| formula | case | method | remark | result |
|---|---|---|---|---|
| gaseous In(hmds) | name: (bis(trimethylsilyl)amido)indium | binary-encounter-Bethe (BEB) theory on Hartree-Fock orbitals with an ωB97M-V threshold | not checked against measurements | total electron-impact ionization cross section at 10 eV 0.524 Å²; total electron-impact ionization cross section at 12 eV 1.46 Å²; total electron-impact ionization cross section at 15 eV 4.05 Å²; total electron-impact ionization cross section at 20 eV 10.9 Å²; total electron-impact ionization cross section at 30 eV 20.3 Å²; total electron-impact ionization cross section at 50 eV 28.0 Å² |
| low-density amorphous InGaZnO4 (5.24 g/cm³) | O atom (bonded to 2 Ga and 1 Zn at 1.81 to 1.99 Å), defect-free, melt-quenched sample 4 | r2SCAN meta-GGA | such values missed their lab check; a learned potential made the glass | ¹⁷O quadrupolar coupling constant C_Q 4.99 MHz; electric field gradient asymmetry parameter 0.52 |
| interstitial H in amorphous In-Ga-Zn-O with an In:Ga:Zn atomic ratio of 2:1:2 | number of atoms: 161, sample index: 5 | HISS + transition-state theory with r²SCAN prefactors | a learned potential made the glass; the activation energy is too high, to judge by measurements | Ea(D) of the defect (q = +1, 100–400 °C) 1.58 eV; log10 of the diffusion pre-exponential factor D0 in cm²/s, charge state +1, 100 to 400 °C -1.1 |
| fluorinated α-Al2O3(0001) with 15.3×10¹⁴ F/cm² | ligand transfer F* + HBr → Br* + HF, which hands Br to a top Al atom (originally bonded to 3 O and 3 F), in-plane supercell area: 1.37 nm2 | r²SCAN+rVV10 | - | bromine-aluminum distance in the transition-state geometry, for the bond that forms 2.53 Å; hydrogen-fluorine distance in the transition-state geometry, for the bond that forms 0.96 Å; H-Br separation at the saddle point (bond broken in the reaction) 1.88 Å; r‡(F-Al), shorter of two cleaved bonds 3.11 Å; F–Al distance at the saddle point, longer of two bonds broken by the reaction 3.24 Å; minimum possible magnitude of the TS imaginary frequency 140 cm^-1 |
| the reaction Ta(NH)Cl2* → Ta(NH)Cl* + Cl* on N-terminated ε-TaN(10-11) | - | optB88-vdW//rev-vdW-DF2 | this method puts whole depositions too far uphill | ΔE_rxn (species adsorbed separately) -0.13 eV |
| surface reaction SiCl2F2* → SiCl2F* + F* on the Si-terminated PtSi(011) surface (axes b < a < c) | - | r²SCAN+rVV10//rev-vdW-DF2 | the same calculation in rev-vdW-DF2 missed its lab check | activation energy from the adsorbed reactant 0.82 eV; apparent activation energy relative to the gas-phase reactant 0.45 eV |
| Si on In's site with added H near the interface of amorphous Al2O3 on bixbyite In2O3(001) | 3.7 Å into the bixbyite In2O3 from interface 1 | HSE06 hybrid DFT | one site in one model; shallow levels aren't counted | equilibrium charge state at any Fermi energy within the band gap of bixbyite-phase In2O3 2 e |
| isolated neutral Co–Zr atom pair | spin treatment: unrestricted, state: lowest found | scalar-relativistic r²SCAN | - | total spin squared ⟨S²⟩ at an interatomic distance of 1.2 Å 1.03; total spin squared ⟨S²⟩ at an interatomic distance of 1.3 Å 1.05; total spin squared ⟨S²⟩ at an interatomic distance of 1.4 Å 0.78; total spin squared ⟨S²⟩ at an interatomic distance of 1.5 Å 0.77; total spin squared ⟨S²⟩ at an interatomic distance of 1.6 Å 0.77; total spin squared ⟨S²⟩ at an interatomic distance of 1.8 Å 0.77 |